Simulation summary

tetragonal RbCdBrCl2 in P4/mbm, no. 127 was studied in r2SCAN+rVV10, where its hydrogenic donor ionization energy E_D equals 75.99 meV, its donor Bohr radius equals 10.5 Å and its effective static dielectric constant seen by a point charge equals 10.1.
Within r2SCAN+rVV10, rhombohedral CsK3LaBi3S8 in R-3m, no. 166 is found to have a hydrogenic donor ionization energy E_D of 7.2 meV, a donor Bohr radius of 25.8 Å and an effective static dielectric constant seen by a point charge of 42.4.
orthorhombic Cd2SiS4 in Pnma, no. 62 was studied in r2SCAN+rVV10, where its hydrogenic donor ionization energy E_D equals 24.0 meV, its donor Bohr radius equals 23.4 Å and its effective static dielectric constant seen by a point charge equals 12.8.
trigonal SiC (carborundum) in P-3m1, no. 164 was studied in r2SCAN, where its hydrogenic donor ionization energy E_D equals 77.4 meV, its donor Bohr radius equals 9.5 Å and its effective static dielectric constant seen by a point charge equals 9.7.
Within r2SCAN+rVV10, NaLu2CuSe4 in R3m is found to have a hydrogenic donor ionization energy E_D of 108.9 meV, a donor Bohr radius of 5.0 Å and an effective static dielectric constant seen by a point charge of 13.2.
monoclinic Mg3ZnSc8Se16 in P2/m, no. 10 was studied in r2SCAN+rVV10, where its hydrogenic donor ionization energy E_D equals 11.4 meV, its donor Bohr radius equals 20.9 Å and its effective static dielectric constant seen by a point charge equals 30.1.
Within r2SCAN+rVV10, trigonal Ca3GeSe2S2 in P31, no. 144 is found to have a hydrogenic donor ionization energy E_D of 20.8 meV, a donor Bohr radius of 26.1 Å and an effective static dielectric constant seen by a point charge of 13.1.
Within PBEsol, In2S3 in Pbcn is found to have a hydrogenic donor ionization energy E_D of 2.27 meV, a donor Bohr radius of 146.5 Å and an effective static dielectric constant seen by a point charge of 21.7.
Within r2SCAN+rVV10, SnS2 in Fd-3m is found to have a hydrogenic donor ionization energy E_D of 44.3 meV, a donor Bohr radius of 13.0 Å and an effective static dielectric constant seen by a point charge of 12.5.
Within r2SCAN, orthorhombic BeZnGa2As2Te2 in P2221, no. 17 is found to have a hydrogenic donor ionization energy E_D of 11.6 meV, a donor Bohr radius of 52.7 Å and an effective static dielectric constant seen by a point charge of 11.8.
Within r2SCAN, La(OH)2F in P21/m is found to have a hydrogenic donor ionization energy E_D of 162.86 meV, a donor Bohr radius of 4.7 Å and an effective static dielectric constant seen by a point charge of 10.5.
Within r2SCAN+rVV10, BaSr3In2O6Cl2 in Cmm2 is found to have a hydrogenic donor ionization energy E_D of 34.85 meV, a donor Bohr radius of 13.5 Å and an effective static dielectric constant seen by a point charge of 15.4.